{"compound": "perovskite (CaTiO3)_8 containing 6 substitutional Sn at Ti positions", "system": "single quasirandom supercell, lattice fixed at its zero-stress parameters, P21 symmetry, a ≤ b ≤ c in pseudocubic notation, single-domain state at 0 K", "method": "r²SCAN+rVV10 with PBEsol's Born charges and ε∞", "remark": "not checked against measurements; r2SCAN+rVV10 overestimates undoped CaTiO3's permittivity", "secant permittivity along a between ±1 MV/cm": 26.8, "dielectric polarisation induced along a by a 1 MV cm⁻¹ field in the lower-permittivity sense [μC/cm²]": 2.14, "Wst (1 MV/cm, E ∥ a, stiffer sense) [J/cm³]": 1.05, "electric-field-induced polarisation at 1 MV/cm along the softer of the ±a directions [μC/cm²]": 2.43, "ESD at 1 MV/cm along a (softer bias polarity) [J/cm³]": 1.25}
{"compound": "Ruddlesden–Popper (RP) compound Ba2TiO4", "system": "(001) film at 0% biaxial strain, space group Fmm2, the ideal Ruddlesden-Popper cell's axes a ≤ b, single domain at 0 K and fixed strain", "method": "r²SCAN+rVV10 with PBEsol's Born charges and ε∞", "remark": "this method missed its lab check; functionals disagree on whether it's polar; the cell is polar, so this may be a frozen ferroelectric's response", "large-signal out-of-plane permittivity over ±1 MV/cm": 19.8, "P_ind normal to the film (E = 1 MV/cm) [μC/cm²]": 1.67, "stored energy density U (E = 1 MV/cm, out of plane) [J/cm³]": 0.84}
{"compound": "Ruddlesden-Popper Sr5Ti4O13", "system": "(001) film at -2% biaxial strain, space group Ccce, the ideal Ruddlesden-Popper cell's axes a ≤ b, single domain at 0 K and fixed strain", "method": "LDA", "remark": "the same calculation in r2SCAN+rVV10 missed its lab check", "large-signal out-of-plane permittivity over ±1 MV/cm": 61.3, "P_ind normal to the film (E = 1 MV/cm) [μC/cm²]": 5.34, "stored energy density U (E = 1 MV/cm, out of plane) [J/cm³]": 2.64}
{"compound": "rutile cell of 8 TiO2 formula units in which zirconium replaces 1 of the titanium atoms", "system": "film orientation: (101), in-plane lattice: clamped to IrO2, space group: P-1, axes: ideal rutile cell, single domain, temperature: 0 K, fixed strain", "method": "r²SCAN+rVV10 with PBEsol's Born charges and ε∞", "remark": "this method missed its lab check; for one orientation of the dopants; undoped rutile TiO2 comes out much too soft", "large-signal out-of-plane permittivity over ±1 MV/cm": 262, "P_ind normal to the film (E = 1 MV/cm) [μC/cm²]": 23.09, "stored energy density U (E = 1 MV/cm, out of plane) [J/cm³]": 8.58}
{"compound": "rutile TiO2", "system": "(101) film strained 25% of the way to the lattice of RhO2, space group P21/c, the ideal rutile cell's axes, single domain at 0 K and fixed strain", "method": "LDA", "remark": "the same calculation in r2SCAN+rVV10 missed its lab check; undoped rutile TiO2 comes out much too soft", "large-signal out-of-plane permittivity over ±1 MV/cm": 231, "P_ind normal to the film (E = 1 MV/cm) [μC/cm²]": 20.33, "stored energy density U (E = 1 MV/cm, out of plane) [J/cm³]": 9.25}
{"compound": "TiO2:Be,H (rutile, 1 Be_Ti + 2 H_i in 8 f.u.)", "system": "minimum-energy configuration among those tried, relaxed to σ = 0, SG P1, ideal rutile axes a ≤ b, one domain, 0 K, constant strain", "method": "r²SCAN+rVV10 with PBEsol's Born charges and ε∞", "remark": "this method missed its lab check; the rutile cell is partly reconstructed; the cell is polar, so this may be a frozen ferroelectric's response; undoped rutile TiO2 comes out much too soft", "ΔD/(ε0 ΔE) along b between E = ±1 MV/cm": 63.9, "electric-field-induced polarisation at 1 MV/cm along the stiffer of +b and −b [μC/cm²]": 5.46, "b-axis energy storage density (ESD) at 1 MV/cm in the stiffer sense [J/cm³]": 2.72, "field-induced polarization at 1 MV/cm along b in the softer sense [μC/cm²]": 5.67, "stored energy density ∫E dP from 0 to 1 MV/cm along b, on the softer side of the P–E curve [J/cm³]": 2.86}
{"compound": "anatase TiO2:Al (2 Al replacing Ti, 1 O vacancy, 16-formula-unit cell)", "system": "lowest-energy arrangement identified, zero stress, space group P2/m, ideal anatase setting with a ≤ b, monodomain, clamped (constant-strain) response at 0 K", "method": "LDA", "remark": "the same calculation in r2SCAN+rVV10 missed its lab check; its symmetry isn't settled", "ΔD/(ε0 ΔE) along b between E = ±1 MV/cm": 45.7, "ΔPb from 0 to 1 MV/cm (E ∥ b) [μC/cm²]": 3.96, "energy-storage density W at E = 1 MV/cm (E ∥ b) [J/cm³]": 1.97}
{"compound": "rutile TiO2 codoped with 1 W_Ti and 2 N_O per 8 f.u.", "system": "lowest-energy config. found, zero-stress cell, s.g. Cm, ideal-rutile axes a ≤ b, monodomain, const. strain, 0 K", "method": "r²SCAN+rVV10 with PBEsol's Born charges and ε∞", "remark": "this method missed its lab check; the cell is polar, so this may be a frozen ferroelectric's response; undoped rutile TiO2 comes out much too soft", "effective dielectric constant along the c axis over a ±1 MV/cm field range": 186, "electric polarisation induced by a 1 MV/cm field in the less polarisable sense of the c axis [μC/cm²]": 15.58, "charged energy density at 1 MV/cm along c, in the less polarisable sense [J/cm³]": 7.67, "induced polarization P_ind at E = 1 MV/cm (along c, softer polarity) [μC/cm²]": 17.15, "electrostatic energy density stored under a field of 1 MV/cm applied in the softer sense of the c axis [J/cm³]": 8.40}
{"compound": "rutile cell of 8 TiO2 formula units in which germanium replaces 1 of the titanium atoms", "system": "film orientation: (101), in-plane lattice: clamped to RuO2, space group: P-1, axes: ideal rutile cell, single domain, temperature: 0 K, fixed strain", "method": "LDA", "remark": "the same calculation in r2SCAN+rVV10 missed its lab check; undoped rutile TiO2 comes out much too soft", "large-signal out-of-plane permittivity over ±1 MV/cm": 162, "P_ind normal to the film (E = 1 MV/cm) [μC/cm²]": 14.26, "stored energy density U (E = 1 MV/cm, out of plane) [J/cm³]": 6.98}
{"compound": "anatase TiO2:F (4 F replacing O, 1 Ti vacancy, 8-formula-unit cell)", "system": "stress-free P2 cell, most stable atomic arrangement found, axes from the ideal anatase lattice (a ≤ b), evaluated for a single domain at 0 K with strain clamped", "method": "r²SCAN+rVV10 with PBEsol's Born charges and ε∞", "remark": "this method missed its lab check", "ΔD/(ε0 ΔE) along b between E = ±1 MV/cm": 53.8, "electric-field-induced polarisation at 1 MV/cm along the stiffer of +b and −b [μC/cm²]": 4.48, "b-axis energy storage density (ESD) at 1 MV/cm in the stiffer sense [J/cm³]": 2.19, "field-induced polarization at 1 MV/cm along b in the softer sense [μC/cm²]": 4.88, "stored energy density ∫E dP from 0 to 1 MV/cm along b, on the softer side of the P–E curve [J/cm³]": 2.44}
{"compound": "rutile TiO2 with 1 O replaced by N and 1 by F in a supercell of 8 formula units", "system": "lowest-energy config. found, zero-stress cell, s.g. Cm, ideal-rutile axes a ≤ b, monodomain, const. strain, 0 K", "method": "r²SCAN+rVV10 with PBEsol's Born charges and ε∞", "remark": "this method missed its lab check; undoped rutile TiO2 comes out much too soft", "effective dielectric constant along the c axis over a ±1 MV/cm field range": 145, "electric polarisation induced by a 1 MV/cm field in the less polarisable sense of the c axis [μC/cm²]": 12.43, "charged energy density at 1 MV/cm along c, in the less polarisable sense [J/cm³]": 5.76, "induced polarization P_ind at E = 1 MV/cm (along c, softer polarity) [μC/cm²]": 13.14, "electrostatic energy density stored under a field of 1 MV/cm applied in the softer sense of the c axis [J/cm³]": 6.23}
{"compound": "Ga-doped rutile TiO2 with 2 Ga replacing Ti and 1 O vacancy per 8 formula units", "system": "monodomain (110) epilayer, -2% biaxial strain, most stable arrangement identified, sp. gr. Cm, ideal rutile crystal axes a ≤ b, constant-strain conditions at 0 K", "method": "PBEsol", "remark": "the same calculation in r2SCAN+rVV10 missed its lab check; for one orientation of the dopants; seems to include a switch that may be irreversible; the cell is polar, so this may be a frozen ferroelectric's response; undoped rutile TiO2 comes out much too soft", "large-signal out-of-plane permittivity over ±1 MV/cm": 137, "polarisation response to a 1 MV/cm field normal to the film, in the less polarisable sense [μC/cm²]": 8.93, "stored energy density at an out-of-plane field of 1 MV/cm in the stiffer direction [J/cm³]": 4.23}
{"compound": "anatase TiO2 with 1 Ti replaced by Si in a supercell of 16 formula units", "system": "stress-free, space group P-4m2, the ideal anatase cell's axes a ≤ b, single domain at 0 K and fixed strain", "method": "r²SCAN+rVV10 with PBEsol's Born charges and ε∞", "remark": "this method missed its lab check", "ΔD/(ε0 ΔE) along b between E = ±1 MV/cm": 49.7, "ΔPb from 0 to 1 MV/cm (E ∥ b) [μC/cm²]": 4.31, "energy-storage density W at E = 1 MV/cm (E ∥ b) [J/cm³]": 2.15}
{"compound": "TiO2/ZrO2 superlattice (rutile phase, (001) stacking)", "system": "layers alternately 2 and 2 cation planes thick, stress-free, space group I-4, a ≤ b in the ideal rutile setting, mechanically clamped single-domain response at 0 K", "method": "LDA", "remark": "the same calculation in r2SCAN+rVV10 missed its lab check; undoped rutile TiO2 comes out much too soft", "secant permittivity along the layer normal between ±1 MV/cm": 60.0, "field-induced out-of-plane polarization at 1 MV/cm [μC/cm²]": 5.22, "energy-storage density W at E = 1 MV/cm (E ⊥ layers) [J/cm³]": 2.62}
{"compound": "anatase TiO2:Be (1 Be replacing Ti, 1 O vacancy, 16-formula-unit cell)", "system": "stress-free P1 cell, most stable atomic arrangement found, axes from the ideal anatase lattice (a ≤ b), evaluated for a single domain at 0 K with strain clamped", "method": "r²SCAN+rVV10 with PBEsol's Born charges and ε∞", "remark": "this method missed its lab check; the cell is polar, so this may be a frozen ferroelectric's response", "ΔD/(ε0 ΔE) along b between E = ±1 MV/cm": 46.4, "electric-field-induced polarisation at 1 MV/cm along the stiffer of +b and −b [μC/cm²]": 3.98, "b-axis energy storage density (ESD) at 1 MV/cm in the stiffer sense [J/cm³]": 1.97, "field-induced polarization at 1 MV/cm along b in the softer sense [μC/cm²]": 4.06, "stored energy density ∫E dP from 0 to 1 MV/cm along b, on the softer side of the P–E curve [J/cm³]": 2.02}
{"compound": "rutile-type TiO2 with 2 substitutional Sr on the Ti sublattice and 2 vacancies on the O sublattice per 8-formula-unit cell", "system": "minimum-energy configuration among those tried, relaxed to σ = 0, SG P1, ideal rutile axes a ≤ b, one domain, 0 K, constant strain", "method": "LDA", "remark": "the same calculation in r2SCAN+rVV10 missed its lab check; the rutile cell is probably only metastable; the rutile cell is partly reconstructed; functionals give different forms of the rutile cell; undoped rutile TiO2 comes out much too soft", "effective dielectric constant along the c axis over a ±1 MV/cm field range": 23.1, "electric polarisation induced by a 1 MV/cm field in the less polarisable sense of the c axis [μC/cm²]": 1.95, "charged energy density at 1 MV/cm along c, in the less polarisable sense [J/cm³]": 0.97, "induced polarization P_ind at E = 1 MV/cm (along c, softer polarity) [μC/cm²]": 1.97, "electrostatic energy density stored under a field of 1 MV/cm applied in the softer sense of the c axis [J/cm³]": 0.98}